Computed values

Calculations on an adlayer of CH3C on Si-terminated Mo5Si3(110) (1.01 nm² cell) with rev-vdW-DF2 yield a work function (1.0 per nm²) of 4.73 eV, a mean Bader charge per adsorbate (1.0 per nm²) of -1.05 e, a work function (3.0 per nm²) of 4.39 eV, a mean Bader charge per adsorbate (3.0 per nm²) of -1.04 e, a work function (4.0 per nm²) of 4.16 eV and a mean Bader charge per adsorbate (4.0 per nm²) of -1.30 e. Calculations on an N vacancy with added 2 F near the interface of Si3N4 on Si(001) (0.1 Å deep in Si, measured from interface 1) with HISS (remark: one site in one model; not checked against measurements) yield a passivation reaction energy (negative if exothermic) exchanging atoms with F2 molecules (Fermi level at mid-gap of Si) of -10.08 eV and a passivation reaction energy (negative if exothermic) from 2 HF, releasing H2 (Fermi level at mid-gap of Si) of -4.00 eV. With PBE0-D3(BJ)//ωB97X-D3(BJ), we obtain for gaseous ZrCpF (name: (cyclopentadienyl)fluorozirconium) (remark: not checked against measurements) a vertical ionization energy of 6.16 eV, an adiabatic ionization energy of 6.07 eV and a vertical electron affinity of 0.61 eV. With DFT-r2SCAN, we obtain for a Ga atom (bonded to 5 O; 3.97 Å from the defect) at interstitial H (charge -1; as H on metal; nearest metals In at 1.7 Å, Zn at 1.9 Å, Ga at 2.3 Å, Ga at 2.9 Å and In at 3.3 Å) in a-InGaZnO (In:Ga:Zn = 1:3:2) (remark: not checked against measurements; a learned potential made the glass; usually not the lowest form at this charge; without the cell's charged background, about 0.2 eV higher per unit of positive charge; with the core hole its sign may differ) an initial-state Ga 1s binding-energy shift (relative to its element's mean in the defect-free film) of 0.01 eV and an initial-state Ga 1s binding-energy shift (relative to the same atom without the defect) of -0.03 eV. With rev-vdW-DF2 with HSE06 band edges, we obtain for Gd on Zn's site in ZnInGaO4 in R3m (with the pure elements as reservoirs) (remark: the guest's 4f shell is frozen; not checked against measurements) a formation energy with Fermi level in mid gap of -4.75 eV and a most stable charge with Fermi level in mid gap of 1 e. Calculations on H loss from adsorbed H$_2$O to give OH* and H* on Mo(110) after preadsorption of 2.3 C5H5 per nm² (supercell area of 1.75 nm²) with rev-vdW-DF2 (remark: this method missed its lab check on clean surfaces' barriers; the clean surface's cell may differ in width) yield an energy of the transition state less that on the clean surface, both relative to the gas of 0.07 eV. With r²SCAN on r²SCAN+rVV10 geometries, we obtain for an O atom (in CH3O3S; bonded to S, and to Al of the surface) of reacted MeSO3H (split into CH3O3S (on Al) and H (on O)) on amorphous Al2O3 with 7.2 OH per nm² (coverage 0.90 per nm²) (remark: one small patch, and a learned potential made the glass; the surface is metastable, as it has a lower form; other products may be lower) a Bader charge of O (ground state) of -1.44 e, a Bader charge of O (with the core hole, counting its charge) of -0.81 e and an adsorbate's gain of Bader electrons with the core hole (which overstates the charge transfer) of 0.11. With r²SCAN with semicore states, we obtain for an In atom (bonded to 5 O at 2.06 to 2.25 Å) in a-InGaZnO (In:Ga:Zn = 2:1:1) (defect-free, melt-quenched sample 2) (remark: such values missed their lab check, which had only other elements; a learned potential made the glass; the sign means little, as η is near 1) a quadrupole coupling C_Q of ¹¹⁵In of 316 MHz. Calculations on Sb incorporated on the Nb sublattice ($\mathrm{Sb_{Nb}}$) in B-niobium pentoxide in C2/c with DFT-r2SCAN yield a distance from the Sb atom to its nearest neighbour, O (charge 0) of 1.92 Å and a displacement of the Sb atom from the lattice site (charge 0) of 0.15 Å. With RPBE ΔSCF on r²SCAN+rVV10 geometries, we obtain for a Ru atom (bonded to 7 C) of intact adsorbed tricarbonyl(2,3-dimethylbutadiene)ruthenium on pristine TiN (100) facet (0.86 nm⁻² coverage) (remark: not checked against measurements; less sure for a transition metal in a compound) a core-level Ru 3d5/2 binding-energy shift (relative to Ru bonded to 7 C in gaseous Ru(dmbd)(CO)3, after adding the adsorbate-free surface's work function) of -3.30 eV. With HSE06 on r²SCAN geometries, we obtain for an O atom (neighbours In at 2.12 Å (which has 6 O), In at 2.12 Å (4 O), In at 2.14 Å (4 O), In at 2.23 Å (6 O); 2.61 Å from the defect) at an O vacancy (charge +1; the missing O was bonded to 4 In; nearest metals In at 2.0 Å, In at 2.3 Å, In at 2.4 Å, In at 2.6 Å and In at 3.7 Å) in a-InGaZnO (In:Ga:Zn = 5:1:3) (remark: a learned potential made the glass; it may ionize in a larger cell; this form is never the stable one in HSE06) a net s spin on the atom (in its PAW sphere) of 0.008 electrons and a net p spin on the atom (in its PAW sphere) of 0.060 electrons. Calculations on a H–B defect pair ($\mathrm{H_{i}}$–$\mathrm{B_{Si}}$) in hafnium silicate in I4$_1$/amd (charge 0, C1 symmetry, local vibrational mode: the 4th highest of 4, shared by the defect's B and H, in a phonon gap) with DFT-r2SCAN (remark: its lab check passed, but had no case like this) yield a harmonic wavenumber of 724 cm-1 and a harmonic wavenumber (¹⁰B in place of ¹¹B at the defect's B) of 739 cm-1. Calculations on Si dangling bond with two N and one O back bonds near the Si(001)/Si$_2$N$_2$O interface (3.5 Å into the amorphous Si2N2O from interface 1, total charge 0, reaction: Si• + HCl → Si-Cl + H) with HISS (remark: one path at one site in one model; an end point may not be fully relaxed; more than one step, with one saddle converged; not checked against measurements) yield an energy of the transition state relative to the neutral dangling bond alone and HCl in the gas of 1.44 eV. Calculations on NiF$_2$ adsorbed on the Ni/Si-terminated NiSi(111) surface with rev-vdW-DF2 (remark: some starts fell apart, so it may be short-lived) yield a shortest bond from adsorbate Ni to surface Si of 2.12 Å, a shortest bond from adsorbate Ni to surface Ni of 2.52 Å, a shortest bond from adsorbate F to surface Si of 1.69 Å and a longest Ni-F bond length within the adsorbate of 2.21 Å. Calculations on a free-standing (100) slab of tetragonal (P42/nmc) ZrO$_2$ with 8 cation layers (planes indexed using lattice constants 3.6, 3.6, 5.2 Å, surface oxygen replaced by NH, 3 on each face of the 37 Å² cell) with HSE06 on r²SCAN+rVV10 geometries (remark: not checked against measurements; it may have no barrier to the lower form; sensitive to the arrangement of H; only metastable; the k-mesh can miss a band edge) yield an electron affinity (from the bulk band edge, face with the higher vacuum level) of 0.60 eV and an electron affinity (from the bulk band edge, face with the lower vacuum level) of 0.53 eV. With DFT-r2SCAN, we obtain for interstitial Rh in monoclinic HfO2 in P21/c (net spin 0 μB at charge +3 and 1 μB at charge +2) (remark: a lower electronic state was found; such energies were too low in their lab check) a vertical emission energy if radiative (electron capture at charge +3) of 1.92 eV.